With DFT (r2SCAN), we obtain for intermetallic Y2Cu2Al in No. 71 a lightness (L*) of 84, a CIELAB a* (+ red, − green) of -2, a CIELAB b* of 16 and a C*ab of 16.
Calculations on Sc2CuN in Cmcm with DFT (r2SCAN) yield a lightness (L*) of 70, a CIELAB a* (+ red, − green) of 0.00, a CIELAB b* of 3 and a C*ab of 3.
With DFT (r2SCAN), we obtain for Ni8SiP2 in No. 71 a lightness (L*) of 80, a CIELAB a* (+ red, − green) of 1, a CIELAB b* of 9 and a C*ab of 9.
With DFT (r2SCAN), we obtain for TmWC2 (thulium tungsten carbide) in No. 62 a lightness (L*) of 75, a CIELAB a* (+ red, − green) of 0.00, a CIELAB b* of 4 and a C*ab of 4.
Calculations on Sr2AlSi2 in C2/m with DFT (r2SCAN) yield a lightness (L*) of 69, a CIELAB a* (+ red, − green) of -3, a CIELAB b* of 0.00 and a C*ab of 3.
With r2SCAN+rVV10, we obtain for LaSb3 (lanthanum antimonide) in No. 12 a lightness (L*) of 79, a CIELAB a* (+ red, − green) of 1, a CIELAB b* of -1 and a C*ab of 1.
With DFT (r2SCAN), we obtain for Hf4C2SeS in P-6m2 a lightness (L*) of 75, a CIELAB a* (+ red, − green) of 2, a CIELAB b* of 11 and a C*ab of 11.
Calculations on intermetallic La2Ni5Zn2 in No. 166 with DFT (r2SCAN) yield a lightness (L*) of 80, a CIELAB a* (+ red, − green) of 2, a CIELAB b* of 4 and a C*ab of 4.
Calculations on intermetallic LaCuAl3 in No. 107 with DFT (r2SCAN) yield a lightness (L*) of 81, a CIELAB a* (+ red, − green) of 0.00, a CIELAB b* of 1 and a C*ab of 1.
With r2SCAN+rVV10, we obtain for CuGe2Te4 in No. 111 a lightness (L*) of 68, a CIELAB a* (+ red, − green) of 7, a CIELAB b* of 5 and a C*ab of 8.
With DFT (r2SCAN), we obtain for Sc8N5 in R-3m a lightness (L*) of 63, a CIELAB a* (+ red, − green) of 7, a CIELAB b* of 11 and a C*ab of 12.
With DFT (r2SCAN), we obtain for Cu4Sr2As3P in No. 115 a lightness (L*) of 60, a CIELAB a* (+ red, − green) of 9, a CIELAB b* of -11 and a C*ab of 14.